an antiparallel bilayer of MoGe2N4 in AbBcBbA BaAcAaB stacking, sites lettered from the bottom, anions in capitals by r²SCAN+rVV10 => interlayer distance between facing atomic planes 2.757 Å, in-plane rigid-layer mode frequency 23.2 cm⁻¹, wavenumber of the rigid-layer breathing mode 32.5 cm⁻¹
AlSb (F-43m) at a substitutional Zn doping level of 5.4×10²⁰ cm⁻³ (Al-site dopant fraction x = 3.12%), neutral dopant repeated periodically, cell clamped at the dopant-free r2SCAN+rVV10 lattice, SO coupling ignored by HSE06 on r²SCAN geometries (remark: not checked against measurements) => rigid-band E<sub>V</sub> − E<sub>F</sub> of the undoped host at the same hole density 0.177 eV, g(E<sub>F</sub>) of the undoped host in the rigid-band model at equal hole concentration 4.6e+21 per eV per cm³
SiH<sub>2</sub>CH<sub>3</sub> adsorbed on a silicon-terminated Mo<sub>3</sub>Si(110) slab precovered with 11.1 carbon atoms per nm², slab area 1.35 × 10⁻¹⁴ cm² per cell by optB88-vdW//rev-vdW-DF2 (remark: the same calculation in rev-vdW-DF2 missed its lab check on clean surfaces; the surface itself rearranges; the layer rearranges into a lower form than its reference; may include a further rebuilding of the surface) => formation energy relative to CH<sub>4</sub>(g), SiH<sub>4</sub>(g) and H<sub>2</sub>(g) -0.54 eV, coverage-induced change in adsorption energy from the clean surface (positive if weaker) 0.35 eV
monoclinic ZrO<sub>2</sub> in P2<sub>1</sub>/c, Ta on the Zr site adjacent to N on the O site, charge -1, spin 1/2, on the O site with 4 Zr at a mean 2.21 Å, about C1 symmetry, nucleus: Zr with 6 O at 2.07 to 2.32 Å and 1 N at 2.19 Å, 3.26 Å from the atom with the most spin by r²SCAN on HSE06 geometries => N↑ − N↓ in the atom's Voronoi cell 0.067 electrons
Ag on the Al site at the (112)[1-10] symmetric tilt grain boundary of θ-CuAl<sub>2</sub>, number of solute atoms per unit GB area = 1.21 nm⁻² by GGA-PBEsol (remark: not checked against measurements; may include another fault beside the boundary; a lower structure may exist) => ΔE<sub>seg</sub>, most stable site, referenced to the like site in bulk CuAl<sub>2</sub> (negative for binding) -0.56 eV
surface-fluorinated monoclinic HfO<sub>2</sub>(-111) (F areal density 18.3 nm⁻²), one impact of a neutral 25 eV Ar atom, incident at 55° from the normal, on a line that passes 1.85 Å from F 1.2 Å above the top and 0.91 Å from F 0.9 Å above the top, slab at 0 K by r²SCAN molecular dynamics (remark: not checked against measurements; one trajectory, not a mean) => exit angle of the scattered Ar from the surface normal 53 deg, scattering angle θ of reflected argon (from the direction of incidence) 72 deg
reaction Ru(C6H6)(chd)* + O* → Ru(cyclo[CCHCHCHCHCH])(chd)* + OH* on Ru(10-11), chd: 1,3-cyclohexadiene by harmonic transition-state theory on rev-vdW-DF2 (remark: this method missed its lab check on barriers; an adsorbate's ring lies on the surface, and has nearly left its metal) => log10 of the reverse rate constant in s⁻¹ at 300 °C, per site at unit coverages -20.3
amorphous oxide of In and Zn in the atomic ratio 1:1, Zn atom (bonded to 4 O at 1.89 to 1.98 Å), melt-quench model no. 7, without defects by HSE06 on r²SCAN geometries (remark: such values missed their lab check; a learned potential made the glass; the sign means little, as η is near 1) => ⁶⁷Zn NMR quadrupolar coupling parameter C_Q -13.8 MHz
wurtzite AlN in P63mc, Be on Al's site next to Mg on Al's site, charge -1, spin 1/2, about Cs symmetry, nucleus: Al with 4 N at 1.87 to 1.90 Å, 1.9 Å from the atom with the most spin, mean of 2 alike by PBEsol on HSE06 geometries (remark: the isotropic part lacks core polarization) => isotropic hyperfine parameter a for ²⁷Al -18.8 MHz, ²⁷Al anisotropic hyperfine constant b (A∥ = a + 2b) 0.59 MHz
amorphous phase of In-Ga-Zn-O with 1:3:6 cation stoichiometry, O atom (bonded to 2 Ga and 1 Zn; 3.25 Å from the defect) at an O vacancy (charge 0; the missing O was bonded to 1 Ga and 3 Zn; nearest metals Zn at 1.5 Å, Ga at 2.2 Å, Zn at 2.4 Å, Zn at 2.6 Å and Ga at 3.1 Å) by r2SCAN meta-GGA (remark: such values missed their lab check; a learned potential made the glass; it may ionize in a larger cell) => ¹⁷O quadrupolar coupling constant C_Q 6.07 MHz, EFG asymmetry parameter η 0.12
hexagonal AlV<sub>2</sub>C in P6<sub>3</sub>/mmc, N trapped at a vacancy of Al by r2SCAN meta-GGA (remark: not checked against measurements) => log10 of the vacancy concentration per host atom required to trap 50% of the N at 100 °C -4.3, log10 of the vacancy concentration per host atom required to trap 50% of the N at 400 °C -3.0, log10 of the vacancy concentration per host atom required to trap 50% of the N at 800 °C -2.4
pristine Ag(111) slab, band of the symmetric N-C stretch of CH3 bonded to N (one mode per cell) at the reacting site after the step SiMe3(NMe2) → SiMe3* + NMe2*, computational cell 1.2 nm² in area by rev-vdW-DF2 (remark: not checked against measurements; the product may have lower forms) => per-cell infrared absorption intensity for light polarized normal to the surface 13 km/mol